Q: What does rev-vdW-DF2 give for single Ag atom on free-standing monolayer 1H-TaS2 with one S of the top layer substituted by O (remark: not checked against measurements)?
A: The barrier to pass through the sheet from where it lands (from above) is 3.78 eV and the barrier to pass through the sheet from where it lands (from below) is 3.96 eV.